Sc₂SbBr₂ (P3̄m1)
functional: r²SCAN, from the optical spectrum
Drude plasma energy ħω_p: 2.82 eV

WAl₂CN₂ (P3m1)
functional: r²SCAN, from the optical spectrum
Drude plasma energy ħω_p: 2.74 eV

Al₄Cu₂Li (R3̄m)
functional: r²SCAN, from the optical spectrum
Drude plasma energy ħω_p: 6.29 eV

Al₅ScN₅ (P3m1)
functional: r²SCAN, from the optical spectrum
Drude plasma energy ħω_p: 2.01 eV

IrBi₃O₇ (Cmcm)
functional: r²SCAN, from the optical spectrum
Drude plasma energy ħω_p: 2.28 eV

Cd₄BaNa₂ (I4/mmm)
functional: r²SCAN, from the optical spectrum
Drude plasma energy ħω_p: 3.58 eV

AlAg₂O₂ (R3̄m)
functional: r²SCAN, from the optical spectrum
Drude plasma energy ħω_p: 3.73 eV

Li₄SiB₂ (P6̄m2)
functional: r²SCAN, from the optical spectrum
Drude plasma energy ħω_p: 5.22 eV

Ba₃RbO₂ (Pmmn)
functional: r²SCAN, from the optical spectrum
Drude plasma energy ħω_p: 2.18 eV

TaSbN₂ (R3̄m)
functional: r²SCAN+rVV10, from the optical spectrum
Drude plasma energy ħω_p: 6.05 eV

In₅Na₃F₁₂ (Im3̄), wavelength: 633, thickness: 10
functional: r²SCAN+rVV10, from the optical spectrum
Drude plasma energy ħω_p: 2.43 eV

In₅Cu₂O₄Cl₄ (Pmmn)
functional: r²SCAN, from the optical spectrum
Drude plasma energy ħω_p: 3.04 eV

Ti₃Si₂N₆ (P3̄m1)
functional: r²SCAN, from the optical spectrum
Drude plasma energy ħω_p: 3.01 eV

Tl₃La₄ (I4/mmm)
functional: r²SCAN, from the optical spectrum
Drude plasma energy ħω_p: 3.01 eV

Al₃MgCu₁₂S₁₆ (I4̄3m)
functional: r²SCAN, from the optical spectrum
Drude plasma energy ħω_p: 2.77 eV

BaSr8La3O12 (P4/mmm)
functional: r²SCAN, from the optical spectrum
Drude plasma energy ħω_p: 3.54 eV

SnAgMg (F4̄3m)
functional: r²SCAN, from the optical spectrum
Drude plasma energy ħω_p: 6.82 eV

Li₃Na₃Ge₂ (P6₃/mcm)
functional: r²SCAN, from the optical spectrum
Drude plasma energy ħω_p: 4.28 eV

K₃C₄S (P3m1)
functional: r²SCAN+rVV10, from the optical spectrum
Drude plasma energy ħω_p: 2.51 eV

CoCa₂H₆ (Fm3̄m)
functional: r²SCAN, from the optical spectrum
Drude plasma energy ħω_p: 1.80 eV

NiScC₂ (P4/nmm), wavelength: 633, thickness: 10
functional: r²SCAN, from the optical spectrum
Drude plasma energy ħω_p: 3.94 eV

Al₂Pd₂Sr (I4/mmm), wavelength: 633, thickness: 10
functional: PBEsol, from the optical spectrum
Drude plasma energy ħω_p: 5.61 eV

monoclinic MoO₂ (P2₁/c)
functional: r²SCAN, from the optical spectrum
Drude plasma energy ħω_p: 2.45 eV

IrRh₆RuV (Cmmm)
functional: r²SCAN, from the optical spectrum
Drude plasma energy ħω_p: 5.60 eV